First-principles data

Be substituting for Si in Mg2SiO4 (Fd-3m) (1 in 4) was studied in GGA-PBEsol, where its substitutional energy equals 6.74 eV.

A Ge substitutional on Al in Mg-Zn-Al compound Mg6ZnAl (P-6m2) (on 1 of 6 sublattice sites) was studied in optPBE-vdW (remark: doubtful: it includes the strain energy of another functional's geometry), where its substitutional energy equals -0.26 eV.

A Pb substitutional on Si in platinum gallium silicide PtGaSi (F-43m) (on 1 of 8 sublattice sites) was studied in N12, where its substitutional energy equals 1.47 eV.

Ta substituting for In in PdIn (Pm-3m) (1 in 16) was studied in HSE, where its substitutional energy equals 1.59 eV.

Within MACE-MPA-0 (machine-learned potential), an As substitutional on Se (next to 1 Cu and 2 Sb) in BaCu2Sb2Se6 (P-1) (on 1 of 18 sublattice sites) is found to have a substitutional energy of 0.87 eV.

A Ga substitutional on In in Mg-Ti-Rh-In compound Mg2TiRh4In (P4/mmm) (on 1 of 4 sublattice sites) was studied in MACE-MPA-0 (machine-learned potential), where its substitutional energy equals -0.65 eV.

Within HSE, Hg substituting for Zn in CdZnSi2As4 (I-4) (1 in 8) is found to have a substitutional energy of 0.81 eV.

Within SCAN+rVV10, an I substitutional on Se (site 3 of 4) in Cd2ZnSSe2 (Pm) (on 1 of 8 sublattice sites) (remark: doubtful: it includes the strain energy of another functional's geometry) is found to have a substitutional energy of 1.34 eV.

In substituting for Ga (next to 3 As and 1 P) in Ga8PAs7 (I-42m) (1 in 16) was studied in GGA-PBEsol, where its substitutional energy equals 0.41 eV.

Within MACE-MPA-0 (machine-learned potential), a Bi substitutional on Sc (site 2 of 2) in Sc6SiSe3S2 (C2/m) (on 1 of 18 sublattice sites) is found to have a substitutional energy of 3.90 eV.

Within r2SCAN+D3(BJ)+SOC, a W substitutional on Hf in dihafnium silicide (Hf2Si) (I4/mcm) (on 1 of 16 sublattice sites) (remark: doubtful: it includes the strain energy of another functional's geometry) is found to have a substitutional energy of 0.99 eV.

Au substituting for Pt in LaPt2PdSi2 (C2/m) (1 in 8) was studied in GGA-PBEsol, where its substitutional energy equals 1.24 eV.

Within SevenNet-0 (machine-learned potential), a Co substitutional on Ru (next to 5 As and 1 P) in ordered RuAs1.5P0.5 (Pm) (on 1 of 8 sublattice sites) is found to have a substitutional energy of 0.26 eV.

A Sb substitutional on As (next to 1 Al, 1 Ga and 2 In) in indium gallium aluminum arsenide InGaAlAs3 (C2) (on 1 of 18 sublattice sites) was studied in N12 (remark: doubtful: it includes the strain energy of another functional's geometry), where its substitutional energy equals 0.63 eV.

In substituting for Pd (11-fold site) in Pd2Si (P31m) (1 in 18) was studied in GGA-PBEsol (remark: doubtful), where its substitutional energy equals 1.56 eV.

Within r²SCAN, an Al substitutional on Mg in Ca-Mg-Cu compound CaMgCu (Pbcm) (on 1 of 8 sublattice sites) is found to have a substitutional energy of -0.53 eV.

A C substitutional on N in magnesium cobalt nickel nitride MgCoNi2N (P2/m) (on 1 of 6 sublattice sites) was studied in r²SCAN, where its substitutional energy equals 0.41 eV.

Mn substituting for Mg (next to 12 Mg) in Mg14CuBi (P-6m2) (1 in 28) was studied in GGA-PBEsol, where its substitutional energy equals 0.90 eV.

Within SevenNet-l3i5 (machine-learned potential), a Sn substitutional on Si (next to 6 Ni and 2 Si) in platinum nickel silicide PtNi3Si4 (P21/m) (on 1 of 16 sublattice sites) is found to have a substitutional energy of 0.91 eV.

A Sb substitutional on Fe in iron aluminum silicide Fe2Al3Si (Fd-3m) (on 1 of 8 sublattice sites) was studied in rMS-RPBEl (remark: doubtful: it includes the strain energy of another functional's geometry), where its substitutional energy equals 3.71 eV.

A Br substitutional on Se (site 2 of 4) in In2GaSe2S (P3m1) (on 1 of 16 sublattice sites) was studied in SevenNet-0+D3(BJ) (machine-learned potential), where its substitutional energy equals -0.45 eV.

Within r²SCAN, a Zn substitutional on Fe (next to 5 Co and 3 Fe) in Fe-Co compound Fe5Co3 (R-3m) (on 1 of 20 sublattice sites) is found to have a substitutional energy of 0.68 eV.

Within BEEF-vdW, an In substitutional on Ta in anti-CdI2-type tantalum hemicarbide (on 1 of 18 sublattice sites) is found to have a substitutional energy of 3.53 eV.

Within rev-vdW-DF2, an Y substitutional on Nb in 2H-niobium disulfide (on 1 of 8 sublattice sites) (remark: doubtful: it includes the strain energy of another functional's geometry) is found to have a substitutional energy of -0.01 eV.

A Ga substitutional on Be in ordered BeGeP1.5As0.5 (C2) (on 1 of 8 sublattice sites) was studied in rSCAN (remark: doubtful: it includes the strain energy of another functional's geometry), where its substitutional energy equals 1.08 eV.

An O substitutional on C in niobium gallium carbide MAX phase (P63/mmc) (on 1 of 8 sublattice sites) was studied in TM (remark: doubtful: it includes the strain energy of another functional's geometry), where its substitutional energy equals -1.19 eV.

Within r²SCAN, Zr substituting for Sc (site 2 of 3) in Sc5GaN6 (C2/m) (1 in 15) is found to have a substitutional energy of 0.20 eV.

A Li substitutional on Mg (site 1 of 2) in ordered Mg0.4Cd0.6S (R3m) (on 1 of 8 sublattice sites) was studied in r²SCAN, where its substitutional energy equals 2.26 eV.

Within OFR2, Cr substituting for Al (next to 6 Al and 8 Ru) in Ru2Al3 (I4/mmm) (1 in 15) (remark: doubtful: it includes the strain energy of another functional's geometry) is found to have a substitutional energy of 1.58 eV.

A Si substitutional on Ge in Sr3GeO5 (I4/mcm) (on 1 of 4 sublattice sites) was studied in GGA-PBEsol, where its substitutional energy equals -3.73 eV.

O substituting for S in CuAlS2 (P-4m2) (1 in 32) was studied in r2SCAN+rVV10, where its substitutional energy equals -1.59 eV.

Within PET-OMat-S+D3(BJ) (machine-learned potential), V substituting for Hf in HfZr2S4Se2 (P3m1) (1 in 4) is found to have a substitutional energy of 2.75 eV.